Simulation summary

MACE-MPA-0 (machine-learned potential) gives the neutral v<sub>Pd</sub> defect (13-fold site) in hexagonal Pd<sub>2</sub>Sn (space group P-62m, #189) (Sn-rich limit, 27-atom supercell) an E<sub>f</sub> of 0.30 eV.

PET-OMAD-S (machine-learned potential) gives the neutral v<sub>In</sub> defect (site 5 of 7) in rhombohedral In<sub>7</sub>N<sub>2</sub>P<sub>2</sub>Sb<sub>3</sub> (space group R3m, #160) (relative to the pure elements, supercell of 42 atoms) an E<sub>f</sub> of 1.79 eV.

HSE06 gives a neutral Nb vacancy (site 5 of 5) in Nb14MoIn (space group P4/mmm) (32-atom cell, from the pure elements) (remark: doubtful: it includes the strain energy of another functional's geometry) an E<sub>f</sub> of 3.11 eV.

MS0 gives the neutral Zn<sub>Al</sub> defect (5-fold site) in tetragonal Ca<sub>2</sub>MgZn<sub>4</sub>Al<sub>3</sub> (space group P-4m2, #115) (relative to the pure elements, supercell of 30 atoms) (remark: doubtful: it includes the strain energy of another functional's geometry) an E<sub>f</sub> of 0.02 eV.

PBEsol gives the neutral Ga<sub>Zn</sub> defect (next to 4 Mg and 8 Pd) in tetragonal MgPd<sub>4</sub>Zn<sub>2</sub>Ga (space group P4/mmm, #123) (relative to the pure elements, supercell of 32 atoms) an E<sub>f</sub> of -0.14 eV.

SCAN+rVV10 gives the neutral v<sub>Hf</sub> defect (11-fold site) in trigonal Hf<sub>6</sub>BGe<sub>2</sub> (space group P31m, #157) (relative to the pure elements, supercell of 27 atoms) (remark: doubtful: it includes the strain energy of another functional's geometry) an E<sub>f</sub> of 3.92 eV.

r2SCAN+SOC gives the neutral v<sub>S</sub> defect (next to 1 Ta and 2 Zr) in rhombohedral Zr<sub>3</sub>TaS<sub>8</sub> (space group R-3m, #166) (relative to the pure elements, supercell of 24 atoms) (remark: doubtful: it includes the strain energy of another functional's geometry) an E<sub>f</sub> of 3.81 eV.

r2SCAN+D4 gives the neutral v<sub>In</sub> defect (site 3 of 8) in rhombohedral In<sub>8</sub>P<sub>3</sub>As<sub>5</sub> (space group R3m, #160) (relative to the pure elements, supercell of 48 atoms) (remark: doubtful: it includes the strain energy of another functional's geometry) an E<sub>f</sub> of 4.75 eV.